PBEsol predicts that Ta$_{2}$O$_{5}$ (tantalum pentoxide) [Cmmm] (biaxially strained by -0.8% in the (001) plane) has a longest Ta bond length in the first coordination shell of 2.178 Å and a perpendicular strain ε$_{⊥}$ along the (001) normal of 0.087 %.
PBEsol predicts that M'-yttrium tantalate (biaxially strained by +2.4% in the (010) plane) has a longest Ta bond length in the first coordination shell of 2.217 Å and a perpendicular strain ε$_{⊥}$ along the (010) normal of -2.260 %.